DFT results

AuRuTaMg (space group F-43m, #216) (constrained to the MgTaRuIr lattice) was studied in HSE03, where its calculated VBM–CBM gap equals 0.00 eV. Within DFT (PBEsol), Ga$_3$Ag$_2$Sr (space group P6/mmm, #191) is found to have a ΔE$_f$ of -0.31 eV/atom. Within TM, MgCdSe2 (space group I-42d) (on the lattice of MgHgSe2) is found to have a calculated direct gap E$_g$,dir of 1.804 eV. Ga$_2$Fe$_2$O$_5$ (space group P-3m1, #164) (↑↓↑↓ spin stacking of (11-20) planes) was studied in r2SCAN+rVV10, where its total magnetic moment per atom equals 0.00 μB per atom. Sn$_4$Cu$_3$Ag$_9$ (space group Pm, #6) (-4.5% equibiaxial strain in (010), other strain components zero) was studied in SevenNet-0 (machine-learned potential), where its total energy per atom referenced to zero strain equals 47.51 meV/atom and its ⟨σ$_∥$⟩ (tension positive) equals -11.00 GPa. Within DFT (PBEsol), 15R-ZnS (space group R3m, #160) ((0001) biaxial strain, ε = +4.5%) is found to have an electron effective mass m* of 0.16 mₑ. Measurements on unstrained ZnS (phase not stated) find an electron mass of 0.28 m_e (at Γ). Within HSE06 hybrid DFT, thortveitite-type Sc$_2$Ge$_2$O$_7$ (space group C2/m, #12) (external pressure of 12 GPa) is found to have a relative change in volume ΔV/V$_0$ of -6.964 %. Within r2SCAN+D3(BJ), Al$_3$Ga$_5$TeSe$_7$ (space group P3m1, #156) (external pressure of 6 GPa) (remark: doubtful) is found to have an electron effective mass m* of 0.68 mₑ. ordered MoS$_{1.5}$Se$_{0.5}$ (space group R3m, #160) was studied in r2SCAN+D3(BJ), where its volume equals 18.5 Å³/atom. AgCr$_3$Se$_8$ (space group C2/m, #12) (FM spin arrangement) was studied in DFT (PBEsol), where its volume equals 22.3 Å³/atom. Within r2SCAN meta-GGA, PtPdMn$_4$ (space group Amm2, #38) is found to have a calculated VBM–CBM gap of 0.00 eV. Within DFT-LDA, TiSSe (space group C2, #5) (atomic ordering with C2 symmetry) (remark: doubtful: it includes the strain energy of another functional's geometry) is found to have a relative energy E$_{rel}$ (reference: I212121 ordering) of 0.070 meV/atom. Within DFT (PBEsol), Ni$_4$Pt$_3$Co (space group C2/m, #12) is found to have a mean density of states in a window of roughly ±0.2 eV centred on E$_F$ of 1.317 states/eV per atom, a spin polarization P close to the Fermi level of -69.27 % and a max. atomic spin moment m$_s$ of 1.847 μB. CuRuO$_3$ (space group R-3, #148) (constrained to the FeCuO$_3$ lattice) was studied in rVV10+U (remark: doubtful: a missing or small moment may come from starting with too little spin, or none), where its mean density of states in a window of roughly ±0.2 eV centred on E$_F$ equals 0.619 states/eV per atom. TlScK$_2$I$_6$ (space group R3, #146) was studied in PET-MAD-S 1.6+D3(BJ) (machine-learned potential), where its G$_{VRH}$ equals 4.67 GPa, its E$_{Hill}$ equals 12.41 GPa, its elastic stiffness coefficient c$_{11}$ equals 20.08 GPa, its elastic stiffness coefficient c$_{12}$ equals 11.75 GPa, its elastic stiffness coefficient c$_{13}$ equals 9.20 GPa and its elastic stiffness coefficient c$_{33}$ equals 13.06 GPa. Within vdW-DF-cx, PbCaCs$_2$Br$_6$ (space group Fm-3m, #225) is found to have an electron effective mass m* of 0.44 mₑ. MnLiNa$_2$H$_6$ (space group P-3m1, #164) was studied in MACE-MPA-0 (machine-learned potential) (remark: without LO-TO splitting), where its highest optical phonon frequency at Γ equals 1604 1/cm. Within PBEsol+DMFT, Pd$_2$Fe$_5$Cr (space group I4/mmm, #139) (constrained to the CrFe$_5$Cu$_2$ lattice) is found to have a max. long-lived d moment (PM state) of 1.040 μB, a largest instantaneous d-shell magnetic moment of 2.058 μB and an effective mass enhancement of 2.213. Ni$_3$B (space group I-42m, #121) was studied in MACE-MPA-0 (machine-learned potential), where its G$_{VRH}$ equals 80.32 GPa, its E$_{Hill}$ equals 216.5 GPa, its elastic stiffness coefficient c$_{11}$ equals 321.2 GPa, its elastic stiffness coefficient c$_{12}$ equals 232.3 GPa, its elastic stiffness coefficient c$_{13}$ equals 169.8 GPa and its elastic stiffness coefficient c$_{33}$ equals 351.3 GPa. PtHf$_8$ (space group I4/mmm, #139) was studied in DFT (PBEsol), where its volume equals 20.3 Å³/atom. Within DFT-LDA, Cr$_2$MoGe (space group Ama2, #40) ((010) biaxial strain, ε = -1%) is found to have a calculated VBM–CBM gap of 0.00 eV. Al$_2$In$_6$O (space group Fm-3m, #225) was studied in TM, where its mean density of states in a window of roughly ±0.2 eV centred on E$_F$ equals 0.455 states/eV per atom. C$_4$Cl$_3$CoO$_4$Si (space group R3, #146) (uniaxial strain ∥ [11-20]: -0.75%) was studied in r2SCAN+D3(BJ), where its calculated direct gap E$_g$,dir equals 4.165 eV. Within PBEsol+SOC, C$_4$H$_{24}$Cl$_2$N$_8$NiO$_8$Te$_4$ (space group P-1, #2) is found to have a calculated VBM–CBM gap of 0.00 eV. VNbB$_2$ (space group P2$_1$/m, #11) (P21/m site ordering, fraction of unlike pairs = 40%) was studied in MS-PBEl (remark: doubtful: it includes the strain energy of another functional's geometry), where its relative energy E$_{rel}$ (reference: Amm2 ordering) equals 8.282 meV/atom. LuY$_2$La$_3$O$_9$ (space group P3m1, #156) was studied in DFT (PBEsol), where its calculated VBM–CBM gap equals 3.35 eV. AuAlB$_4$ (space group P6/mmm, #191) (external pressure of 6 GPa) was studied in HSE06 hybrid DFT, where its calculated VBM–CBM gap equals 0.00 eV. PdNbSi (space group Pnma, #62) was studied in MS-B86bl, where its mean density of states in a window of roughly ±0.4 eV centred on E$_F$ equals 0.545 states/eV per atom. PbCaTl$_2$Br$_6$ (space group Fm-3m, #225) was studied in PET-OMAD-S (machine-learned potential), where its ΔE$_f$ equals -1.20 eV/atom. Within BLYP, ordered ZnSe$_{0.5}$Te$_{0.5}$ (space group Pmmn, #59) is found to have a mean density of states in a window of roughly ±0.2 eV centred on E$_F$ of 0.301 states/eV per atom. A15 Cr$_3$Ge (uniaxial strain ∥ [111]: +0.5%) was studied in AM05, where its calculated VBM–CBM gap equals 0.00 eV. When unstrained Cr3Ge (A15, Pm-3n) is measured, the band gap is 0 eV (a metal, no gap). Sn$_2$Pb$_3$MgS$_6$ (space group P3m1, #156) was studied in HSE06 hybrid DFT, where its calculated VBM–CBM gap equals 0.32 eV.